Simulation summary

Within DFT (r2SCAN), La4FeZn3 (space group P4/mmm) is found to have a net magnetic moment of 0.29 μB per atom.

Ba<sub>2</sub>RhIrSi<sub>2</sub> (space group P-4m2) was studied in r2SCAN+rVV10, where its net magnetic moment equals 0.00 μB per atom.

Y6PtGe2Se3 (space group C2/m) was studied in r2SCAN+rVV10, where its net magnetic moment equals 0.00 μB per atom.

LaZnGe (space group I4<sub>1</sub>md) was studied in DFT (r2SCAN), where its net magnetic moment equals 0.00 μB per atom.

Y4Pd2O (space group I4/mmm) was studied in DFT (r2SCAN), where its net magnetic moment equals 0.00 μB per atom.

rubidium cerium uranium selenide (Rb₃Ce₃USe₈) (space group R3̄m) was studied in r2SCAN+rVV10, where its net magnetic moment equals 0.33 μB per atom.

Within r2SCAN+rVV10, Ba<sub>12</sub>As<sub>5</sub>N<sub>2</sub> (space group C2/m) is found to have a net magnetic moment of 0.00 μB per atom.

Within DFT (r2SCAN), CrNi<sub>3</sub>Rh<sub>2</sub> (space group C2/m) is found to have a net magnetic moment of 0.50 μB per atom.

Within r2SCAN+U, Ba<sub>2</sub>CoSbO<sub>6</sub> (space group C2/m) is found to have a net magnetic moment of 0.00 μB per atom.

Sr5P3 (space group C2/m) was studied in r2SCAN+rVV10, where its net magnetic moment equals 0.00 μB per atom.

Within BLYP, pyrite-type NiSe<sub>2</sub> (remark: in its own antiferromagnetic order) is found to have a net magnetic moment of 0.00 μB per atom.

Within r2SCAN+U, MgVO<sub>3</sub> (space group P-1) is found to have a net magnetic moment of 0.00 μB per atom.